Simulation summary

Calculations on Ta₂W₃ [No. 69] with mBEEF yield a density of states within about 0.4 eV of the Fermi level of 0.553 states/eV per atom.

Calculations on Y₃Ag₃Si₂Ge [No. 157] with r²SCAN yield a lattice constant a of 7.077 Å and a lattice constant c of 4.203 Å.

Calculations on Co₃Pd₂ [No. 194] with MACE-MPA-0 (machine-learned potential) yield an elastic constant C44 of 68.57 GPa and a Poisson's ratio (Hill average) of 0.298.

With HSE06, we obtain for Se substituting for Te in rock-salt GaTe [Fm-3m] (1 in 16) a density of states within about 0.4 eV of the Fermi level of 0.344 states/eV per atom.

With r²SCAN, we obtain for CuCoS₂(11-20) [No. 166] (d_slab = 5.0 Å) a mean distance to the nearest neighbour of 2.142 Å, a distance between the film's outermost nuclei of 3.313 Å and a shortest distance between two atoms of 2.114 Å.

Calculations on TiRu₂Si [No. 225] with HSE06 (remark: doubtful: it includes the strain energy of another functional's geometry) yield an energy of formation of -1.18 eV per atom.

Calculations on In₈Se [No. 139] with HSE06 (remark: doubtful: it includes the strain energy of another functional's geometry) yield an energy of formation of -0.04 eV per atom.

Calculations on PtPdV₆Si₂Ge₂ [No. 6] with PBEsol yield a density of states within about 0.4 eV of the Fermi level of 0.783 states/eV per atom and an energy of mixing from PtPdV6Si4 and PtPdV6Ge4 in the Pm structure of -1.580 meV/atom.

Calculations on Sn incorporated on the Al sublattice (Sn_Al) in NiAs-type aluminium arsenide [No. 194] (substitution level 1/18) with r²SCAN yield a substitution energy of 1.19 eV.

With MS-PBEl, we obtain for Ga₃Al₃N₅Sb [No. 156] (remark: doubtful: it includes the strain energy of another functional's geometry) an energy of formation of -0.74 eV per atom.

Calculations on HgZnSSe(010) [No. 6] (d_slab = 10.1 Å) with r²SCAN yield a surface energy of 0.24 J/m².

Calculations on Ba₄Ga₃Ge [No. 25] with r²SCAN yield a density of states within about 0.4 eV of the Fermi level of 0.803 states/eV per atom.